Calculated properties

crystal & symmetry & system & functional & result \\
\hline
Ni5W2O12 & P-31m & - & r2SCAN+U & formation energy -1.56 eV per atom \\
F5 Ni1 O1 V1 & Pc, monoclinic & - & r2SCAN+U+rVV10 & density 3.92 g/cm³; energy above competing phases 0 meV/atom \\
Ba7 I6 O4 & C2/m, monoclinic & - & HSE06 & calculated band gap 2.45 eV \\
thorium nitride bromide & P4/nmm, tetragonal & no spin & r2SCAN+rVV10 & volume 21.2 Å³ per atom \\